Within DFT-PBEsol, Bi₂Sn₆AuPd (P2, monoclinic) (biaxially strained by -1.2% in the (100) plane) is found to have a cell volume per atom of 25 Å3/atom.